DFT results

With r2SCAN+rVV10, we obtain for a 6-atom Ir cluster on TiN(111), with a full layer of O in the places of the next N, and H on one O in three (no reaction with the surface) (remark: this method missed its lab check; a larger cell may hold a lower, longer shape; rests on an intact structure that is metastable against reacting with the surface; an idealized termination; the flat form isn't level) an energy of the heaped or upright form less the flat-lying form of -2.75 eV.